Calculated properties

Within r2SCAN+rVV10, rock salt Al0.75Sc0.25N with As on 4.17% of the anion sites (stress-free, one quasi-random Al36Sc12N46As2 cell) (remark: not checked against measurements) is found to have a lattice constant a of 4.234 Å.